Calculated properties

Al in place of Ga at the interface of Au(001) on GaAs(001), 0.78×10¹⁴ per cm² | DFT (r2SCAN) (remark: an idealized interface; this method failed its lab check on Si and Ge) | E_seg (relative to bulk GaAs) -0.14 eV | electron Schottky barrier height shift, doped minus undoped 0.01 eV
As in place of Ge or Si at the interface of Ti5Si3(0001) on Si0.5Ge0.5(111), 0.63×10¹⁴ per cm² | DFT (r2SCAN) (remark: another sort of site lies lower; the contact is strongly strained; the reference site may not be converged; an idealized interface; this method failed its lab check) | E_seg (relative to bulk Si0.5Ge0.5) -1.36 eV | E_seg (relative to bulk Ti5Si3) -0.27 eV
Te in place of Si at the interface of MoSi2(110) on Si(001), 1.12×10¹⁴ per cm² | DFT (r2SCAN) (remark: the reference site may not be converged; an idealized interface; this method failed its lab check) | segregation energy from bulk Si -2.04 eV | E_seg (relative to bulk MoSi2) -3.10 eV | energy to move the dopant from the silicon interior to the MoSi2 interior 1.06 eV
C in place of As at the interface of Pd(001) on GaAs(001), 0.78×10¹⁴ per cm² | DFT (r2SCAN) (remark: the reference site may not be converged; an idealized interface; this method failed its lab check on Si and Ge) | E_seg (relative to bulk GaAs) -0.63 eV
Sb in place of Si at the interface of Y3Si5(0001) on Si(111), 0.65×10¹⁴ per cm² | DFT (r2SCAN) (remark: an idealized interface; this method failed its lab check) | segregation energy from bulk Si -0.69 eV | E_seg (relative to bulk Y3Si5) 0.29 eV
Zn_Ga at the NiAl(001)/GaAs(001) interface, 1.56×10¹⁴ per cm² | hybrid DFT (HSE06) (remark: a nearly equal site gives another shift; the reference site may not be converged; a lone dopant may differ; an idealized interface; the same calculation in r2SCAN failed its lab check on Si and Ge) | E_seg (relative to bulk GaAs) -0.78 eV
tin replacing germanium or silicon at the interface of Si0.5Ge0.5 grown on (001)-oriented germanium, 0.78×10¹⁴ per cm² | DFT (r2SCAN) (remark: the alloy is an ordered stand-in) | segregation energy from bulk Ge -0.02 eV | E_seg (relative to bulk Si0.5Ge0.5) -0.02 eV | band offset shift (Si0.5Ge0.5 − Ge) 0.00 eV
N_Si at the CoSi2(110)/Si(110) interface, 0.8×10¹⁴ per cm² | DFT (r2SCAN) (remark: another sort of site lies lower; the contact is strongly strained; an idealized interface; this method failed its lab check) | segregation energy from bulk Si -0.90 eV | E_seg (relative to bulk CoSi2) -2.60 eV
interfacial Al_Si in the abrupt model of SiO2 on Si(110), 1.59×10¹⁴ per cm² | hybrid DFT (HSE06) (remark: an idealized interface; this method failed its lab check) | segregation energy from bulk Si -0.66 eV
B substituting for Ge or Si at the Si0.75Ge0.25/Si(110) heterointerface, 1.19×10¹⁴ per cm² | DFT (r2SCAN) (remark: the alloy is an ordered stand-in) | segregation energy from bulk Si -0.12 eV | E_seg (relative to bulk Si0.75Ge0.25) 0.03 eV | energy to move the dopant from the silicon interior to the Si0.75Ge0.25 interior -0.15 eV
substitutional B on the Si site at the Er3Si5(0001)/Si(111) interface, 1.3×10¹⁴ per cm² | hybrid DFT (HSE06) (remark: another sort of site lies lower; the reference site may not be converged; an idealized interface; the same calculation in r2SCAN failed its lab check) | segregation energy from bulk Si -0.64 eV | E_seg (relative to bulk Er3Si5) -0.02 eV | energy to move the dopant from the silicon interior to the Er3Si5 interior -0.61 eV
substitutional Al on the Si site at the TiSi(101)/Si(001) interface, 1.69×10¹⁴ per cm² | DFT (r2SCAN) (remark: an idealized interface; this method failed its lab check) | segregation energy from bulk Si -1.24 eV | E_seg (relative to bulk TiSi) -0.98 eV | energy to move the dopant from the silicon interior to the TiSi interior -0.26 eV | electron Schottky barrier height shift, doped minus undoped 0.08 eV
NiSi2(111)/Si(111) interface (type A) with Pt substituted for Ni, 1.95×10¹⁴ per cm² | DFT (r2SCAN) (remark: an idealized interface; this method failed its lab check) | E_seg (relative to bulk NiSi2) -0.25 eV | electron Schottky barrier height shift, doped minus undoped -0.02 eV
Zr_Ti at the C49-TiSi2(010)/Si0.5Ge0.5(001) interface, 1.62×10¹⁴ per cm² | hybrid DFT (HSE06) (remark: an idealized interface; the same calculation in r2SCAN failed its lab check) | interface segregation energy relative to bulk C49-TiSi2 -0.38 eV | electron Schottky barrier height shift, doped minus undoped -0.02 eV
Se in place of N at the interface of Pt(311) on GaN(10-10), 2.02×10¹⁴ per cm² | hybrid DFT (HSE06) (remark: the reference site may not be converged; a lone dopant may differ; an idealized interface; the same calculation in r2SCAN failed its lab check on Si and Ge) | E_seg (relative to bulk GaN) -3.20 eV
C in place of Si at the interface of NiSi(101) on Si(111), 1.95×10¹⁴ per cm² | hybrid DFT (HSE06) (remark: another sort of site lies lower; a lone dopant may differ; an idealized interface; the same calculation in r2SCAN failed its lab check) | segregation energy from bulk Si -0.53 eV | E_seg (relative to bulk NiSi) -2.65 eV | energy to move the dopant from the silicon interior to the NiSi interior 2.12 eV | electron Schottky barrier height shift, doped minus undoped 0.26 eV
NiSi2(111) contact to Si(111) in the type-A epitaxial orientation, with sulfur substituted for silicon at the interface, 1.95×10¹⁴ per cm² | DFT (r2SCAN) (remark: a lone dopant may differ; an idealized interface; this method failed its lab check) | E_seg (relative to bulk NiSi2) -1.12 eV | electron Schottky barrier height shift, doped minus undoped -0.27 eV
La_Ti at the C49-TiSi2(131)/Si(111) interface, 0.65×10¹⁴ per cm² | DFT (r2SCAN) (remark: an idealized interface; this method failed its lab check) | interface segregation energy relative to bulk C49-TiSi2 -3.56 eV | electron Schottky barrier height shift, doped minus undoped -0.05 eV
Se in place of Si at the interface of TiSi(101) on Si(001), 1.69×10¹⁴ per cm² | DFT (r2SCAN) (remark: a nearly equal site gives another shift; an idealized interface; this method failed its lab check) | segregation energy from bulk Si -1.45 eV | E_seg (relative to bulk TiSi) -0.61 eV | energy to move the dopant from the silicon interior to the TiSi interior -0.84 eV | electron Schottky barrier height shift, doped minus undoped -0.01 eV
Bi substituting for Ge or Si at the Ge/Si(110) heterointerface, 1.59×10¹⁴ per cm² | DFT (r2SCAN) | segregation energy from bulk Si -0.01 eV | segregation energy from bulk Ge 0.02 eV | solute energy difference (germanium interior minus silicon interior) -0.03 eV
substitutional Sn on the Ge site at the TiGe2(010)/Ge(001) interface, 1.24×10¹⁴ per cm² | DFT (r2SCAN) (remark: the contact is strongly strained; an idealized interface; this method failed its lab check) | segregation energy from bulk Ge -0.35 eV | E_seg (relative to bulk TiGe2) -0.40 eV | energy to move the dopant from the germanium interior to the TiGe2 interior 0.04 eV
substitutional N on the As or P site at the In0.5Ga0.5As/InP(001) heterointerface, 1.43×10¹⁴ per cm² | hybrid DFT (HSE06) | E_seg (relative to bulk InP) -0.01 eV | E_seg (relative to bulk In0.5Ga0.5As) -0.09 eV | dopant energy in bulk In0.5Ga0.5As relative to bulk InP 0.08 eV | change in band lineup (In0.5Ga0.5As minus InP) -0.01 eV
substitutional Ga on the Ge or Si site at the SiO2/Si0.75Ge0.25(001) heterointerface, 1.66×10¹⁴ per cm² | hybrid DFT (HSE06) (remark: a nearly equal site gives another shift; an idealized interface; this method failed its lab check) | E_seg (relative to bulk Si0.75Ge0.25) -0.08 eV
S replacing Si at the interface between C49-TiSi2(010) and Si(001), 1.69×10¹⁴ per cm² | hybrid DFT (HSE06) (remark: a nearly equal site gives another shift; the contact is strongly strained; the reference site may not be converged; an idealized interface; the same calculation in r2SCAN failed its lab check) | segregation energy from bulk Si -3.39 eV | interface segregation energy relative to bulk C49-TiSi2 -2.57 eV | ΔE_part = E(in C49-TiSi2) − E(in Si) -0.82 eV
In in place of Ge or Si at the interface of PtSi(110) on Si0.5Ge0.5(111), 0.63×10¹⁴ per cm² | DFT (r2SCAN) (remark: an idealized interface; this method failed its lab check) | E_seg (relative to bulk Si0.5Ge0.5) -1.23 eV | E_seg (relative to bulk PtSi) -0.37 eV
substitutional Se on the Si site at the NiSi(100)/Si(111) interface, 1.3×10¹⁴ per cm² | DFT (r2SCAN) (remark: the contact is strongly strained; an idealized interface; this method failed its lab check) | segregation energy from bulk Si -1.41 eV | E_seg (relative to bulk NiSi) -1.12 eV | energy to move the dopant from the silicon interior to the NiSi interior -0.29 eV
interstitial chlorine segregated at the Sc3Si5(11-20)/Si(001) interface, 0.56×10¹⁴ per cm² | DFT (r2SCAN) (remark: another sort of site lies lower; an idealized interface; this method failed its lab check) | segregation energy from bulk Si -3.19 eV | E_seg (relative to bulk Sc3Si5) -1.88 eV | electron Schottky barrier height shift, doped minus undoped 0.03 eV
substitutional In on the Si site at the Y3Si5(0001)/Si(111) interface, 1.3×10¹⁴ per cm² | DFT (r2SCAN) (remark: a nearly equal site gives another shift; the reference site may not be converged; an idealized interface; this method failed its lab check) | segregation energy from bulk Si -0.97 eV | E_seg (relative to bulk Y3Si5) 0.06 eV | energy to move the dopant from the silicon interior to the Y3Si5 interior -1.04 eV
interfacial Se occupying the As site at the Ag(110)/GaAs(110) contact, 2.2×10¹⁴ per cm² | DFT (r2SCAN) (remark: the reference site may not be converged; a lone dopant may differ; an idealized interface; this method failed its lab check on Si and Ge) | E_seg (relative to bulk GaAs) -1.17 eV
Sn in place of Ga at the interface of Pt(001) on GaAs(001), 1.56×10¹⁴ per cm² | DFT (r2SCAN) (remark: the reference site may not be converged; a lone dopant may differ; an idealized interface; this method failed its lab check on Si and Ge) | E_seg (relative to bulk GaAs) -1.42 eV
substitutional In on the Si site at the C54-TiSi2(311)/Si(111) interface, 1.3×10¹⁴ per cm² | hybrid DFT (HSE06) (remark: the contact is strongly strained; the reference site may not be converged; an idealized interface; the same calculation in r2SCAN failed its lab check) | segregation energy from bulk Si -1.48 eV | impurity segregation energy at the interface with respect to bulk TiSi2 (C54) -1.19 eV | dopant partitioning energy, C54-TiSi2 relative to Si -0.29 eV
Al replacing Si at the interface between C49-TiSi2(010) and Si(001), 0.84×10¹⁴ per cm² | DFT (r2SCAN) (remark: a nearly equal site gives another shift; the contact is strongly strained; an idealized interface; this method failed its lab check) | segregation energy from bulk Si -1.10 eV | interface segregation energy relative to bulk C49-TiSi2 -0.24 eV